First-principles data

a free-standing (010) film of 6 cation layers cut from polar orthorhombic (Pca21) HfO2, polar axis c, at -1.5% biaxial strain, bare
functional: r²SCAN on r²SCAN+rVV10 geometries
remark: not checked against measurements; it may have no barrier to the lower form; only metastable
surface energy γ (mean of both faces, relative to the equally strained crystal): 2.13 J/m²
energy relative to the unstrained bulk monoclinic (P21/c) phase: 656.8 meV per cation
magnitude of the vacuum-level step across the film: 0.00 eV

α-cristobalite SiO<sub>2</sub>(101) surface with 4.9 single silanol groups per nm², band of the O-H stretch of hydrogen-bonded OH bonded to Hf and Si (one mode per cell) at the reacting site before the step O-HfI3* + NH3 → O-HfI2(NH2)* + HI (earlier: HfI4 binds at O-H and loses I as HI), cell covering 1.6 square nanometres
functional: r²SCAN+rVV10
remark: such values missed their lab check in r2SCAN+rVV10; rough for a hydrogen-bonded group
anharmonic wavenumber ν̃_anh (Morse approximation): 3273 1/cm

MFM capacitor at 0 V (ferroelectric: Pca21 Hf<sub>0.5</sub>Zr<sub>0.5</sub>O<sub>2</sub> (111), both electrodes: Rh (111)), 6 cation planes thick, ordered alloy, fcc Rh strained to fit the film, abrupt single-domain model, polarization counted from cubic fluorite, with 1/2 O removed for each outermost cation at its top interface, polarized away from the top interface
functional: PBEsol on r²SCAN+rVV10 geometries
remark: not checked against measurements
top-interface n-type SBH change from its stoichiometric value: -0.25 eV

transformation of Si(NH<sub>2</sub>)<sub>3</sub>(NHSiH<sub>3</sub>) plus H<sub>2</sub>O<sub>2</sub> into NH<sub>3</sub> plus Si(NH<sub>2</sub>)<sub>2</sub>(OOH)(NHSiH<sub>3</sub>) under aqueous conditions, solutes in molecular (undissociated) form, 1 M in pure water, implicit solvation only
functional: ωB97M-V/C-PCM//B3LYP-D4
remark: checked against only a few measurements
ΔG<sub>rxn</sub> at 25 °C: -40.2 kJ mol⁻¹

Ge dangling bond (backed by three O) with added NH2 near the interface of GeO2 on Ge(001), 3.6 Å into the a-GeO<sub>2</sub> from interface 2
functional: DFT-HSE06
remark: one site in one model
net spin magnetic moment in charge state 0: 0.00 μ_B

cubic AsIn (space group F-43m), Ni interstitial
functional: r²SCAN+rVV10 with HSE06 band edges
remark: a lower state may be missing; a further charge may be stable; this method missed its lab check
highest thermodynamically stable charge state: 1 e
q<sub>min</sub> (lowest stable charge state): 0.00 e

diffusion of the pair of substitutional S and a vacancy on Si sites along the (112)[1-10] symmetric tilt grain boundary in C11b WSi2
functional: DFT-PBEsol
remark: not checked against measurements
migration barrier along [1-10]: 2.46 eV
migration barrier along [11-1]: 3.31 eV
minimum migration barrier over directions, relative to the bulk value: 1.24 eV
migration barrier in the easiest direction minus the bulk's, plus the segregation energy: -1.15 eV

initial complex of W(CH<sub>3</sub>)<sub>6</sub> with Zn(C<sub>2</sub>H<sub>5</sub>)<sub>2</sub> on the gas-phase ligand-exchange pathway to W(C<sub>2</sub>H<sub>5</sub>)(CH<sub>3</sub>)<sub>5</sub> + Zn(C<sub>2</sub>H<sub>5</sub>)(CH<sub>3</sub>), total electron spin 0
functional: PW6B95-D3(BJ)//ωB97X-D3(BJ)
remark: not checked against measurements
ΔH(298 K) relative to separated reactants: -24.7 kJ mol⁻¹

amorphous In-Ga-Zn oxide (In:Ga:Zn = 1:1:2), Zn atom (with a share of the trapped electrons; neighbours O at 2.03 and 2.06 Å; H at 1.72 Å; nearest metal Zn at 2.42 Å; 1.52 Å from the defect) at an O vacancy with one H 2.4 Å away (charge -1; as H on metal; the missing O was bonded to 1 In, 1 Ga and 2 Zn; the metals nearest to the vacant site are Zn at 1.5 Å, Zn at 1.6 Å, In at 2.0 Å, Ga at 3.0 Å and Ga at 3.6 Å)
functional: r²SCAN ΔSCF
remark: not checked against measurements; a learned potential made the glass; it may ionize in a larger cell; metals trap two of the electrons, and in HSE06 such forms are almost never as stable as charge +1; includes a lasting rearrangement of the glass; without the cell's charged background, about 0.2 eV higher per unit of positive charge
ΔBE(Zn 2p) relative to the Zn mean in the defect-free film: 0.01 eV

wurtzite GaN, complex formed by B substituting for Ga and Li substituting for Ga, charge -2, C1 symmetry, local vibrational mode: the 4th highest of 8 found about its light atoms, mostly of atoms other than the defect's B, in a phonon gap
functional: DFT-r2SCAN
remark: its lab check passed, but had no case like this; further local modes may be missing
change in harmonic wavenumber when the defect's boron-11 atom is replaced by boron-10: 2.2 1/cm

h-BN (space group P6<sub>3</sub>/mmc), Si substituting for B, N↑ − N↓ equivalent to 0 μB at q = +1 and 1 μB at q = 0
functional: DD-r²SCAN
remark: one vibration describes it poorly; the carrier changes its orbital on the way; from an extrapolated curve; such barriers missed their lab check, and real ones can be far lower
Marcus-theory energy barrier to electron capture, initial charge +1: 0.02 eV

amorphous GaZnO_x (Ga/Zn = 1/2), O atom (bonded to 4 Zn; 3.44 Å from the defect) at an O vacancy holding one H (charge +1; as H on metal; the missing O was bonded to 4 Zn; nearest metals Zn at 1.7 Å, Zn at 2.0 Å, Zn at 2.2 Å, Zn at 2.7 Å and Zn at 3.2 Å)
functional: HSE06 on r²SCAN geometries
remark: such values missed their lab check; a learned potential made the glass
¹⁷O quadrupole coupling constant (C_Q): 1.98 MHz

Mg substituting for Hf at the 180° domain wall on (010) in ferroelectric orthorhombic (Pca2_1) HfO<sub>2</sub>, tetragonal mode preserved across the wall, polar layers in registry, charge state -2, defect at (0, 0, 0) in the nonpolar parent cell, one defect per 53 Å² of wall, wall motion with O remaining inside its cation tetrahedron
functional: PBEsol on r²SCAN+rVV10 geometries
remark: not checked against measurements; uncorrected for its images' field, which can attract the wall
barrier to the wall stepping through the defect in the more favourable direction: 0.138 eV
migration barrier for the domain-wall step through the defect, harder direction: 0.352 eV
overall DW propagation barrier across the defect site (easier direction): 0.440 eV
overall migration barrier of the domain wall past the defect in the harder direction: 0.458 eV

N<sub>2</sub>H<sub>4</sub>* → NH<sub>2</sub>NH* + H* on Mo(110) already carrying 4.5 × 10¹⁴ N(CH<sub>3</sub>)<sub>2</sub>/cm², 1.12 nm² of surface per periodic cell
functional: RPBE//rev-vdW-DF2
remark: not checked against measurements; the layer rearranges into a higher form than its reference, and a lower one may exist
energy change of the surface reaction, each species adsorbed on its own: -1.16 eV

aqueous conversion of [Mn(C6H5O7)(H2O)3] (octahedral, quintet, ligand bound by 1 alcohol O and 2 carboxyl O, protonated at carboxyl O) to [Mn(C6H6O7)(OH)(H2O)2] (octahedral, quintet, ligand bound by 1 alcohol OH and 2 carboxyl O, protonated at carboxyl O and coordinated alcohol O), balanced by liquid water; ligand, in any protonation state: citrate
functional: PBE0-D3(BJ)/SMD//B3LYP-D4 with no outer waters
remark: not checked against measurements
Gibbs energy change under standard-state conditions at 25 °C: 2.6 kJ mol⁻¹

amorphous InZnO_x (In/Zn = 1/2), O atom (bonded to 2 In and 2 Zn; 3.57 Å from the defect) at an O vacancy with one H 2.4 Å away (charge -1; as H on metal; the missing O was bonded to 2 In and 2 Zn; the metals nearest to the vacant site are In at 1.8 Å, Zn at 2.2 Å, In at 2.4 Å, Zn at 2.4 Å and Zn at 3.5 Å)
functional: DFT-r2SCAN
remark: not checked against measurements; a learned potential made the glass; it may ionize in a larger cell; metals trap two of the electrons, and in HSE06 such forms are almost never as stable as charge +1; without the cell's charged background, about 0.2 eV higher per unit of positive charge; with the core hole its sign may differ
initial-state contribution to the O 1s binding energy shift from the average over O atoms in the defect-free film: 0.14 eV
initial-state O 1s core-level shift (CLS) from the same atom's binding energy in the pristine structure: -0.06 eV

amorphous oxide with a metal composition of In:Ga:Zn = 2:1:2, Zn atom (bonded to 4 O; 3.24 Å from the defect) at interstitial H (charge -1; as H on metal; nearest metals Zn at 1.7 Å, Ga at 2.0 Å, Zn at 2.0 Å, Ga at 3.1 Å and Zn at 3.2 Å)
functional: HSE06 on r²SCAN geometries
remark: such values missed their lab check; a learned potential made the glass; usually not the lowest form at this charge
nuclear quadrupole coupling constant C_Q of ⁶⁷Zn: -18.9 MHz

GaF3(01-12) with one added GaF3 unit, reaction Ga* + 3 F* + HI(g) → GaF2I(g) + HF(g) at the added Ga atom (originally bonded to 6 F), 2.01 nm² cell
functional: HSE06-D3(BJ)//r²SCAN+rVV10
remark: r2SCAN+rVV10 missed its lab check on which materials etch
overall energy of reaction per atom etched: 1.77 eV

B1 MgO, complex formed by Sc substituting for Mg and Sc substituting for Mg, charge +1, spin 1/2, about D2h symmetry
functional: DFT-HSE06
total magnesium spin population: 0.04 electrons
total oxygen spin population: 0.18 electrons
total scandium spin population: 0.79 electrons

AlF<sub>2</sub> adsorbed on RuAl(110) exposing both Al and Ru atoms
functional: r²SCAN+rVV10//rev-vdW-DF2
remark: the same calculation in rev-vdW-DF2 missed its lab check; the slab's lower magnetic state isn't used
formation energy E<sub>f</sub> with respect to solid aluminum and gaseous HF and H<sub>2</sub>: -4.28 eV

V_As defect in the vicinity of the interface between Al<sub>2</sub>O<sub>3</sub> and the Ga-terminated (001) surface of GaAs, depth 7.6 Å into GaAs from interface 1 (top cation-terminated GaAs(001)/Al<sub>2</sub>O<sub>3</sub> interface), bonded to 4 Ga
functional: DFT-HSE06
remark: one site in one model; the defect moves or rebonds away from this site
net spin magnetic moment in charge state -2: 1 μ_B
smallest Ga-Ga interatomic distance across the vacant site (charge state -2): 2.51 angstrom
Hirshfeld spin moment of the Ga atom carrying the most spin, charge state -2: 0.20 μ_B

solid La(C9H15O2)3(phen) (C9H15O2 has SMILES CC(C)C(=O)C=C([O-])C(C)C), molecular crystal, space group P21/c, Z = 4 in the primitive cell, hypothetical structure based on the Dy analogue
functional: rev-vdW-DF2
average length of the La–O bonds: 2.453 angstrom
average length of the La–N bonds: 2.728 angstrom
min. intermol. H-H dist.: 2.13 angstrom
min. intermol. C-C dist.: 3.27 angstrom
nearest C–H distance between neighboring molecules: 2.73 angstrom

Zn/Sb co-substituted rutile TiO<sub>2</sub> (2 Zn and 4 Sb per 12 f.u., each replacing one Ti), lowest arrangement found, stress-free, space group Cmmm, the ideal rutile cell's axes a ≤ b
functional: DFT-PBEsol
remark: the same calculation in PBEsol on the r2SCAN+rVV10 structure missed its lab check
electronic dielectric constant along a: 5.58
ion-clamped dielectric constant along b: 5.58
ε^∞_cc: 6.33

bulk BP (F-43m) in which 1.56% of the phosphorus sites are occupied by tellurium (impurity density 6.7×10²⁰ cm⁻³), periodically doped with neutral impurities, r2SCAN cell parameters from before doping, excluding SOC
functional: TASK on r²SCAN geometries
remark: not checked against measurements
electron–dopant coupling strength (RMS matrix element × cell volume, Δk = 0.69 Å⁻¹, 0.04 eV from the CB edge): 13 eV Å³

monoclinic O<sub>2</sub>Zr, complex formed by Ge substituting for Zr and Sc substituting for Zr, charge -1, atom: Ge with 6 O at 1.86 to 2.23 Å, part of the defect
functional: HSE06 ΔSCF on r²SCAN geometries
remark: such values missed their lab check
Ge 2p BE shift referenced to the germanium-on-zirconium defect with charge 0: -0.16 eV

atomic N adsorbed on Al/Cu-terminated η2-CuAl(001) (axes b < c < a)
functional: r²SCAN+rVV10//rev-vdW-DF2
remark: the same calculation in rev-vdW-DF2 missed its lab check
formation energy relative to NH<sub>3</sub>(g) and H<sub>2</sub>(g): 0.44 eV

clean (0001) surface of hexagonal La<sub>2</sub>O<sub>3</sub>, surface O atom (bonded to O and 4 La; 2.3 Å below the adsorbate-free surface's top heavy atom) beside reacted XeF2 (split into Xe (on La) and 2 × F (on La)), 0.83 nm⁻² coverage
functional: HSE06 ΔSCF on r²SCAN+rVV10 geometries
remark: its lab check passed, but had no case like this; the substrate's O line converged slowly; other products may be lower; a little less sure, as it converged slowly
O 1s binding energy shift relative to the substrate peak: 3.08 eV

solid Fe(C12H13)(C5H5) (C12H13 has SMILES C1=CC(CCc2ccc[cH-]2)=CC1), molecular solid, space group P21/c, 4 f.u. per primitive cell, ordered approximation to the disordered crystal
functional: rev-vdW-DF2
average length of the Fe–C bonds: 2.036 angstrom
min. intermol. H-H dist.: 2.07 angstrom
nearest C–H distance between neighboring molecules: 2.70 angstrom
min. intermol. C-C dist.: 3.50 angstrom
nearest Fe–C distance between neighboring molecules: 4.20 angstrom

HfZrO4 (space group Pc), Y on Hf's site next to a vacancy of O, polar orthorhombic phase, Hf and Zr in alternate (001) planes, charge 0, spin 1/2, on the O site with 2 Hf and 1 Zr at a mean 2.11 Å, about C1 symmetry, nucleus: Hf with 6 O at 2.02 to 2.22 Å, 3.6 Å from the atom with the most spin
functional: r²SCAN on HSE06 geometries
integrated spin magnetization in the atom's Voronoi volume: 0.144 electrons

nonpolar orthorhombic Pbcn polymorph of HfO<sub>2</sub> at cation fractions of 6.25% Mg and 12.5% Nb, relaxed lattice parameters and positions (zero stress), one Hf<sub>26</sub>Nb<sub>4</sub>Mg<sub>2</sub>O<sub>64</sub> SQS, no configurational averaging
functional: DFT-PBEsol
remark: not checked against measurements
energy above the polar orthorhombic phase (Pca2_1): 45.2 meV per formula unit

amorphous GaZnO_x (Ga/Zn = 1/5), Ga atom (bonded to 4 O; 2.34 Å from the defect) at interstitial H (charge -1; as a hydroxyl; nearest metals Ga at 2.3 Å, Zn at 2.6 Å, Zn at 2.7 Å, Ga at 2.7 Å and Ga at 3.4 Å)
functional: DFT-r2SCAN
remark: not checked against measurements; a learned potential made the glass; metals trap two of the electrons, and in HSE06 such forms are almost never as stable as charge +1; without the cell's charged background, about 0.2 eV higher per unit of positive charge; with the core hole its sign may differ
initial-state contribution to the Ga 1s binding energy shift from the average over Ga atoms in the defect-free film: -0.19 eV
initial-state Ga 1s core-level shift (CLS) from the same atom's binding energy in the pristine structure: -0.40 eV

diamond-cubic Ge (space group Fd-3m), Hg on Ge's site, in its lowest form at each charge
functional: DFT-r2SCAN
(-/2-) double acceptor level above the valence band: 0.21 eV
pressure coefficient of ε(-1/-2) − E<sub>V</sub>: 10 meV/GPa
pressure coefficient of E<sub>C</sub> − ε(-1/-2): 37 meV/GPa
observed: Ge (Fd-3m): defect level above the valence band 0.087 eV (for Hg, double acceptor, first level)